Computed values

| Formula | Space group | System | Method | Remark | Result | measured |
|---|---|---|---|---|---|---|
| trigonal yttrium scandium aluminum nitride YScAlN3 | P3m1, no. 156 | on the lattice of YScGaN3 | r²SCAN | - | B0 179 GPa | - |
| chalcopyrite CdSiP2 | - | on the lattice of CdGeP2 | HSE06@PBE | - | calculated electronic band gap 2.21 eV | unstrained CdSiP2 (chalcopyrite, I-42d): band gap = 2.2 eV (298 K) |
| Si5C3 | P-43m | on the lattice of Ge5C3 | r²SCAN | - | calculated electronic band gap 0.00 eV | - |
| tetragonal Ga3N2As | I-4m2, no. 119 | -3% biaxial strain in the (100) plane | PBE | - | DOS within ~0.2 eV of EF 0.091 states/eV per atom; strain-induced change in total energy 19.83 meV/atom; avg. in-plane stress (+ = tension) -7.037 GPa | - |
| CdZnTe2 | P3m1 | -2% uniaxial strain along [11-20] | PBE | without LO-TO splitting | highest phonon wavenumber at q = 0 (without LO–TO splitting) 166 cm⁻¹ | - |
| CoAl | Cm | +2% biaxial strain in the (010) plane | PBEsol | - | a 9.046 Å; unit cell dimension b 2.667 Å; unit-cell parameter c 6.323 Å; crystallographic density Dx 5.898 g/cm³; average nearest-neighbour interatomic distance 2.451 Å; minimum distance from Co to its nearest neighbors 2.431 Å | unstrained Co0.4989Al0.4989 (alloy, B2, Pm-3m): density = 6000 kg/m³ (polycrystal) |
| trigonal PbSiC2 | P3m1, no. 156 | on the lattice of SnSiC2 | PBEsol | doubtful | relative permittivity εr (electronic contribution, averaged over directions) 9.709; orientationally averaged refractive index in the long-wavelength limit 3.116 | - |
| ScGaO3 | C2/m | - | MACE-MPA-0 (machine-learned potential) | - | cell volume per atom 12.1 Å³ per atom | - |
| orthorhombic tantalum oxide Ta2O5 | Cmmm, no. 65 | -1% uniaxial strain along [010] | PBEsol | without LO-TO splitting | highest phonon wavenumber at q = 0 (without LO–TO splitting) 863 cm⁻¹ | - |
| trigonal GaInNSb | P3m1, no. 156 | -3% biaxial strain in the (0001) plane | PBEsol | - | a 3.754 Å; unit-cell parameter c 6.787 Å; crystallographic density Dx 6.420 g/cm³; average nearest-neighbour interatomic distance 2.167 Å; minimum distance from Sb to its nearest neighbors 2.573 Å; maximum distance from Sb to its first-shell neighbors 2.899 Å | - |
| cubic tin zirconium oxide SnZrO3 | Pm-3m, no. 221 | on the lattice of PbZrO3 | SCAN | - | B0 169 GPa | - |
| tetragonal lithium niobium selenide Li2NbSe2 | P-4m2, no. 115 | - | PBEsol | - | crystallographic density Dx 4.291 g/cm³; average nearest-neighbour interatomic distance 2.547 Å; a 4.093 Å; unit-cell parameter c 6.116 Å; mean bond length between the Nb site and its 4 nearest neighbours 2.543 Å | - |